{"formula": "Ir2Ni8Zn", "sg": "C2/m, monoclinic", "case": "Ag_Ir center, 1/6 substitution", "xc": "r²SCAN", "lattice constant a [Å]": 12.89, "lattice constant b [Å]": 3.605, "lattice constant c [Å]": 5.694, "mean distance from the doped site to its 12 nearest neighbours [Å]": 2.602, "change in volume per atom [%]": 1.818}